{"compound": "α-cristobalite SiO2(101) slab with 4.9 Si-H terminations per nm² of surface", "system": "reaction Si-H* + Hf(NEtMe)4 → Si-Hf(NEtMe)3* + HNEtMe (Hf(NEtMe)4 = tetrakis(ethylmethylamido)hafnium), 10 Pa gas pressure, 1.63 nm² cell", "method": "transition-state theory on optB88-vdW//r²SCAN+rVV10", "remark": "r2SCAN+rVV10 missed its lab check on sticking probabilities; with estimated vibrations", "common logarithm of the forward reaction rate coefficient (per second, from the adsorbed state) at 250 °C": -3.4}